rev-vdW-DF2 run on the reaction ZrHF3* + H* → ZrF3* + H2* on Al-terminated D023-ZrAl3(110) (remark: this method puts whole depositions too far uphill) finished: reaction energy at infinite separation of the adsorbed species = 1.05 eV